DFT results

Br1 Nd1 Si1 [P-3m1, No. 164] was studied in HSE06, where its volume equals 28.5 Å³ per atom.